Ca₂TeSe [P4/mmm, no. 123] was studied in PET-OMAD-S (machine-learned potential), where its bulk modulus B equals 47 GPa.
Within PET-OMAD-S (machine-learned potential), Sr [Im-3m] is found to have a bulk modulus B of 12 GPa. Experimentally, Sr (Fm-3m) has a bulk modulus of 12.1 GPa (isothermal, piston-cylinder compression).
Within DFT-PBEsol, HfCu₂In [Fm3̄m, no. 225] is found to have a bulk modulus B of 139 GPa.
defect chalcopyrite HgAl₂Se₄ [I4̄, no. 82] was studied in DFT (LDA), where its bulk modulus B equals 41 GPa. Experiment gives it a bulk modulus of 66 GPa (defect chalcopyrite).
Within DFT-r2SCAN, HfNbSi₂ [R3̄m, no. 166] is found to have a bulk modulus B of 137 GPa.
Within DFT-r2SCAN, LaSe [Fm-3m] (on the lattice of LaSb) is found to have a bulk modulus B of 23 GPa.
Zn2HgSeTe2 [I-4m2] was studied in PET-OMAD-S (machine-learned potential), where its bulk modulus B equals 50 GPa.
Within DFT-PBEsol, RbAgBr₂ [P4/mmm, no. 123] is found to have a bulk modulus B of 25 GPa.